First-principles data

Formula & Symmetry & Theory & Result \\
\hline
Y4IrCu3 & No. 25 & r2SCAN & ε_2^inter(0.5 eV) 71; ε_2^inter(0.75 eV) 52; ε_2^inter(1 eV) 37; ε_2^inter(1.25 eV) 29; ε_2^inter(1.5 eV) 23; ε_2^inter(2 eV) 14 \\
Zr3Ru2Si4 & No. 12 & r2SCAN & ε_2^inter(0.5 eV) 54; ε_2^inter(0.75 eV) 43; ε_2^inter(1 eV) 30; ε_2^inter(1.25 eV) 25; ε_2^inter(1.5 eV) 23; ε_2^inter(2 eV) 20 \\
Pt2AuSi4 & No. 166 & r2SCAN & ε_2^inter(0.5 eV) 38; ε_2^inter(0.75 eV) 32; ε_2^inter(1 eV) 28; ε_2^inter(1.25 eV) 21; ε_2^inter(1.5 eV) 21; ε_2^inter(2 eV) 17 \\
CaLaRh4 & F-43m & r2SCAN & ε_2^inter(3 eV) 15; ε_2^inter(5 eV) 8.0 \\
MgZn13 & Fm-3c & r2SCAN & ε_2^inter(0.5 eV) 55; ε_2^inter(0.75 eV) 48; ε_2^inter(1 eV) 56; ε_2^inter(1.25 eV) 74; ε_2^inter(1.5 eV) 98; ε_2^inter(2 eV) 53 \\
Mg6CuGa & I4/mmm & r2SCAN & ε_2^inter(3 eV) 3.9; ε_2^inter(5 eV) 1.5 \\
Ca2NiCu & No. 11 & r2SCAN & ε_2^inter(3 eV) 8.5; ε_2^inter(5 eV) 2.9 \\
BaNiRh2 & No. 166 & r2SCAN & ε_2^inter(0.5 eV) 57; ε_2^inter(0.75 eV) 58; ε_2^inter(1 eV) 47; ε_2^inter(1.25 eV) 35; ε_2^inter(1.5 eV) 25; ε_2^inter(2 eV) 13 \\